Calculated properties

near-interfacial V_O defect with one N atom added, a-SiO2 on a-InGaZnO4, 1.2 Å deep in a-InGaZnO4, measured from interface 2 by DFT (r2SCAN) (remark: one site in one model; the glass itself may hold the carrier; the same calculation in HSE06 missed its lab check) => transition level above valence band of amorphous InGaZnO4 (0/-1) 0.49 eV